First-principles data

Task: estimate the RPBE ΔSCF on r²SCAN+rVV10 geometries result for a surface Co atom (bonded to 9 Co, and to Si and Br of the adsorbate; 0.2 Å above the adsorbate-free surface's top heavy atom) beside reacted SiBr4 (split into BrSi (on Co) and 3 × Br (on Co)) on bare Co(0001) (coverage 1.19 per nm²) (remark: its lab check passed, but had no case like this; its calibration, in a metal, may not carry over; other products may be lower; about the mean of a spin-split line).
Answer: core-level Co 2p3/2 binding energy (from the Fermi level, calibrated to one measured line) 778.06 eV